Simulation summary

revTPSS run on hexagonal Sn2In3PtSr3 (P-62m), uniaxial strain ε = -0.5% along [0001] finished: density of states N(E) averaged over approximately EF ± 0.2 eV = 0.381 states/eV per atom
r2SCAN run on tetragonal Tl6YLu (P4/mmm), +3% shear deformation between [100] and [001] finished: density of states N(E) averaged over approximately EF ± 0.2 eV = 0.452 states/eV per atom, energy relative to the unstrained structure = 1.733 meV per atom, stress in shear = 0.705 GPa
PBEsol run on In2Ni3Se2 shandite finished: density of states N(E) averaged over approximately EF ± 0.2 eV = 0.538 states/eV per atom
rev-vdW-DF2 run on 1T-niobium disulphide (P-3m1) finished: density of states N(E) averaged over approximately EF ± 0.2 eV = 0.573 states/eV per atom, average Fermi velocity = 4.608 10⁵ m/s